First-principles data

Compound, Case, Functional, Remark, Result
"Rh (111), bare", "reaction [C6H6N]* + Ru(tmm)(CO)3 → [C6H6N]Ru(tmm)(CO)2* + CO (Ru(tmm)(CO)3 = tricarbonyl(trimethylenemethane)ruthenium) at a full inhibitor layer of aniline (bound by aniline → C6H6N* + ½ H2; 3.0 per nm²), 0.99 nm² cell, gas at 10 Pa", transition-state theory on rev-vdW-DF2//r2SCAN+rVV10, not checked against measurements; an unconfirmed saddle; its electronic state is in doubt; r2SCAN+rVV10's magnetism here may be an artefact; with estimated vibrations, "log10(r_net / s⁻¹) per site at 150 °C, competing reactions neglected -17.2; log10(r_net / s⁻¹) per site at 250 °C, competing reactions neglected -14.4; log10(r_net / s⁻¹) per site at 350 °C, competing reactions neglected -12.4"
a-SiO2 slab with 4.1 surface OH per nm², "reaction O-H* + Ru(EtCp)(NC4H4) → O-Ru(EtCp)* + pyrrole (Ru(EtCp)(NC4H4) = (ethylcyclopentadienyl)(pyrrolyl)ruthenium) at a full inhibitor layer of (dimethylamino)trimethylsilane (bound by SiMe3(NMe2) + H* → SiC3H9* + C2H7N; 2.8 per nm²), 1.45 nm² cell, gas at 10 Pa", transition-state theory on optB88-vdW//r2SCAN+rVV10, not checked against measurements; one patch of a glass that a learned potential made; the slab has a lower form; with estimated vibrations, "log10(r_net / s⁻¹) per site at 150 °C, competing reactions neglected -7.4; log10(r_net / s⁻¹) per site at 250 °C, competing reactions neglected -5.3; log10(r_net / s⁻¹) per site at 350 °C, competing reactions neglected -3.9"
a-Al2O3 slab with 7.2 surface OH per nm², "reaction O-H* + MoO2(acac)2 → O-MoO2(acac)* + Hacac (MoO2(acac)2 = bis(acetylacetonato)dioxomolybdenum) at a full inhibitor layer of acetic acid (bound by AcOH + OH* → C2H3O2* + H2O; 5.4 per nm²), 1.11 nm² cell, gas at 10 Pa", transition-state theory on rev-vdW-DF2//r2SCAN+rVV10, "not checked against measurements; crowded by its periodic images; one patch of a glass that a learned potential made; the inhibitors move aside, over an unknown barrier; the reference layer relaxed to a lower form; the slab has a lower form; with estimated vibrations", "log10(r_net / s⁻¹) per site at 150 °C, competing reactions neglected -28.6; log10(r_net / s⁻¹) per site at 250 °C, competing reactions neglected -24.0; log10(r_net / s⁻¹) per site at 350 °C, competing reactions neglected -20.9"
bare TiN(100), "reaction [C4H10Si]H* + Ru(EtCp)2 → [C4H10Si]Ru(EtCp)* + EtCpH (Ru(EtCp)2 = bis(ethylcyclopentadienyl)ruthenium) at a full inhibitor layer of butylsilane (bound by SiH3(nBu) → SiC4H11* + ½ H2; 5.6 per nm²), 1.78 nm² cell, gas at 10 Pa", transition-state theory on r2SCAN+rVV10, "not checked against measurements; from a constrained structure, not a true saddle; other bonds change too; the final products' energy is unknown; with estimated vibrations", "log10(r_net / s⁻¹) per site at 150 °C, competing reactions neglected -85.6; log10(r_net / s⁻¹) per site at 250 °C, competing reactions neglected -69.4; log10(r_net / s⁻¹) per site at 350 °C, competing reactions neglected -58.4"
"hydroxylated monoclinic ZrO2(-111), with 4.5 bridging OH per nm², carrying the product of O-H* + Ru(PhEt)(Et-chd) → O-Ru(PhEt)(Et-chd·H)*", "reaction Ru(PhEt)(Et-chd·H)* + H2 → Ru(Et-chd·H)(H2)* + PhEt (with further changes of bonds, with the co-reactant's H-H bond parted), 1.33 nm² cell, gas at 10 Pa", transition-state theory on HSE06-D3(BJ)//r2SCAN+rVV10, not checked against measurements; a lower path may exist; an unconfirmed saddle; other bonds change too; the saddle may be that of another motion; with estimated vibrations, "log10(r_net / s⁻¹) per site at 150 °C, competing reactions neglected -9.8; log10(r_net / s⁻¹) per site at 250 °C, competing reactions neglected -7.5; log10(r_net / s⁻¹) per site at 350 °C, competing reactions neglected -5.9; log10(r_net / s⁻¹) per site at 450 °C, competing reactions neglected -4.7"
a-HfO2 slab with 6.7 surface OH per nm², "reaction [C4H10O3Si]H* + HfCl4 → [C4H10O3Si]HfCl3* + HCl at a full inhibitor layer of butyltrihydroxysilane (bound by Si(nBu)(OH)3 + OH* → SiC4H11O3* + H2O; 4.2 per nm²), 1.19 nm² cell, gas at 10 Pa", transition-state theory on ωB97M-V//r2SCAN+rVV10, "not checked against measurements; from a constrained structure, not a true saddle; one patch of a glass that a learned potential made; the products lie above the transition state; the reference layer relaxed to a lower form; the separated products may be too high; with estimated vibrations", "log10(r_net / s⁻¹) per site at 150 °C, competing reactions neglected -2.3; log10(r_net / s⁻¹) per site at 250 °C, competing reactions neglected -2.1; log10(r_net / s⁻¹) per site at 350 °C, competing reactions neglected -1.9"
"Cu (111), bare", "reaction [C8H17O3P]H* + Hf(NMe2)4 → [C8H17O3P]Hf(NMe2)3* + HNMe2 (Hf(NMe2)4 = tetrakis(dimethylamido)hafnium) at a full inhibitor layer of octylphosphonic acid (bound by OctPO3H2 → PC8H18O3* + ½ H2; 5.4 per nm²), 1.48 nm² cell, gas at 10 Pa", transition-state theory on rev-vdW-DF2//r2SCAN+rVV10, "not checked against measurements; from a constrained structure, not a true saddle; the final products' energy is unknown; with estimated vibrations", "log10(r_net / s⁻¹) per site at 150 °C, competing reactions neglected -116.9; log10(r_net / s⁻¹) per site at 250 °C, competing reactions neglected -95.6; log10(r_net / s⁻¹) per site at 350 °C, competing reactions neglected -81.1"
hydrogen-passivated Si0.5Ge0.5(100)-(2×1) surface with a single H on every dimer atom, "reaction Ge-H* + SiH3Cl → Ge-SiH3* + HCl, 1.22 nm² cell, gas at 10 Pa", transition-state theory on optB88-vdW//r2SCAN+rVV10, r2SCAN+rVV10 missed its lab check on sticking probabilities; one random arrangement of the alloy; with estimated vibrations, "log10(r_net / s⁻¹) per site at 150 °C, competing reactions neglected -13.2; log10(r_net / s⁻¹) per site at 250 °C, competing reactions neglected -10.4; log10(r_net / s⁻¹) per site at 350 °C, competing reactions neglected -8.4; log10(r_net / s⁻¹) per site at 450 °C, competing reactions neglected -6.9"
"Ru (10-10), bare", "reaction RuO4 → RuO3* + O*, 0.92 nm² cell, gas at 10 Pa", transition-state theory on optB88-vdW//r2SCAN+rVV10, "r2SCAN+rVV10 missed its lab check on sticking probabilities; a bond of the adsorbed molecule is much longer than in the gas; a higher saddle may lie on the way; its electronic state is in doubt; other bonds change too; r2SCAN+rVV10's magnetism here may be an artefact; the product can fall back, so it assumes a further step that takes 1 s", "log10(r_net / s⁻¹) per site at 150 °C, competing reactions neglected -2.8; log10(r_net / s⁻¹) per site at 250 °C, competing reactions neglected -2.2; log10(r_net / s⁻¹) per site at 350 °C, competing reactions neglected -1.8; log10(r_net / s⁻¹) per site at 450 °C, competing reactions neglected -1.5"
TiC(100) (clean surface), "reaction Ru(dmbd)(CO)3 → C9H9O3Ru* + H* (by C-H scission; Ru(dmbd)(CO)3 = tricarbonyl(2,3-dimethylbutadiene)ruthenium), 1.21 nm² cell, gas at 10 Pa", transition-state theory on optB88-vdW//r2SCAN+rVV10, "r2SCAN+rVV10 missed its lab check on sticking probabilities; the product can fall back, so it assumes a further step that takes 1 s; with estimated vibrations", "log10(r_net / s⁻¹) per site at 150 °C, competing reactions neglected -9.1; log10(r_net / s⁻¹) per site at 250 °C, competing reactions neglected -7.6; log10(r_net / s⁻¹) per site at 350 °C, competing reactions neglected -8.8; log10(r_net / s⁻¹) per site at 450 °C, competing reactions neglected -9.7"
"Si(100)-(2×1), with one H on each dimer atom, carrying the product of Si-H* + Ru(EtCp)(dmpd) → Si-Ru(EtCp)* + Hdmpd", "reaction Ru(EtCp)* + H2 → RuH* + EtCpH, 1.18 nm² cell, gas at 10 Pa", transition-state theory on HSE06-D3(BJ)//r2SCAN+rVV10, "not checked against measurements; other bonds change too; the product can fall back, so it assumes a further step that takes 1 s; the reference surface relaxed to a lower form; the saddle may be that of another motion", "log10(r_net / s⁻¹) per site at 150 °C, competing reactions neglected -5.1; log10(r_net / s⁻¹) per site at 250 °C, competing reactions neglected -4.1; log10(r_net / s⁻¹) per site at 350 °C, competing reactions neglected -2.4; log10(r_net / s⁻¹) per site at 450 °C, competing reactions neglected -0.5"
"amorphous Si3N4 with 4.3 NH2 and 4.3 NH per nm², carrying the product of N-H* + MoO2(acac)2 → N-MoO2(acac)* + Hacac", "reaction MoO2(acac)* + H2 → MoHO2* + Hacac, 2.33 nm² cell, gas at 10 Pa", transition-state theory on r2SCAN+rVV10, not checked against measurements; its edge-sharing tetrahedra may be unusually reactive; one patch of a glass that a learned potential made; the precursor's own reaction is doubtful; the reference surface relaxed to a lower form; the slab has a lower form, "log10(r_net / s⁻¹) per site at 150 °C, competing reactions neglected -13.5; log10(r_net / s⁻¹) per site at 250 °C, competing reactions neglected -10.4; log10(r_net / s⁻¹) per site at 350 °C, competing reactions neglected -8.3; log10(r_net / s⁻¹) per site at 450 °C, competing reactions neglected -6.8"
hydroxylated hexagonal La2O3(0001) (10.0 OH/nm²), "reaction O-H* + HfCl4 → O-HfCl3* + HCl at a full inhibitor layer of butanethiol (bound by BuSH + OH* → C4H9S* + H2O; 5.8 per nm²), less one molecule per cell,, 1.20 nm² cell, gas at 10 Pa", transition-state theory on rev-vdW-DF2//r2SCAN+rVV10, "not checked against measurements; from a constrained structure, not a true saddle; the separated products may be too high; the slab has a lower form; the surface has many forms, and lower ones may exist; the true top may be higher; with estimated vibrations", "log10(r_net / s⁻¹) per site at 150 °C, competing reactions neglected -3.7; log10(r_net / s⁻¹) per site at 250 °C, competing reactions neglected -3.0; log10(r_net / s⁻¹) per site at 350 °C, competing reactions neglected -2.6"
bare C54-TiSi2(001), "reaction [C2H6N]* + Ru(tmm)(CO)3 → [C2H6N]Ru(tmm)(CO)2* + CO (Ru(tmm)(CO)3 = tricarbonyl(trimethylenemethane)ruthenium) at a full inhibitor layer of bis(dimethylamino)dimethylsilane (bound by SiMe2(NMe2)2 → SiC4H12N* + C2H6N*; 1.3 per nm²), 1.57 nm² cell, gas at 10 Pa", transition-state theory on optB88-vdW//r2SCAN+rVV10, "not checked against measurements; a higher saddle may lie on the way; from a constrained structure, not a true saddle; the constraint may raise the top; the slab has a lower form; the true top may be higher; with estimated vibrations", "log10(r_net / s⁻¹) per site at 150 °C, competing reactions neglected -32.6"
"W (110), bare", "reaction SiH3(NiPr2) → SiH3* + NiPr2* (SiH3(NiPr2) = (diisopropylamino)silane) at a full inhibitor layer of aniline (bound by aniline → C6H6N* + ½ H2; 2.7 per nm²), 1.48 nm² cell, gas at 10 Pa", transition-state theory on optB88-vdW//r2SCAN+rVV10, "not checked against measurements; from a constrained structure, not a true saddle; other bonds change too; the inhibitors move aside, over an unknown barrier; the product can fall back, so it assumes a further step that takes 1 s; with estimated vibrations", "log10(r_net / s⁻¹) per site at 150 °C, competing reactions neglected -26.5; log10(r_net / s⁻¹) per site at 250 °C, competing reactions neglected -21.7; log10(r_net / s⁻¹) per site at 350 °C, competing reactions neglected -20.3"
hydroxylated wz-ZnO(0001) slab with a bridging OH surface density of 5.6 nm⁻², "reaction C3H9OSi* + H* → C3H10OSi at a full inhibitor layer of (dimethylamino)trimethylsilane (bound by SiMe3(NMe2) + H* → SiC3H9* + C2H7N; 2.8 per nm²), 1.44 nm² cell", transition-state theory on rev-vdW-DF2//r2SCAN+rVV10, r2SCAN+rVV10 missed its lab check on layers' densities and losses; the polar slab has an unscreened field; the saddle may be that of another motion, "log10(r_net / s⁻¹) per site at 150 °C, competing reactions neglected -8.5; log10(r_net / s⁻¹) per site at 250 °C, competing reactions neglected -3.4; log10(r_net / s⁻¹) per site at 350 °C, competing reactions neglected 0.0; log10(r_net / s⁻¹) per site at 450 °C, competing reactions neglected 2.4"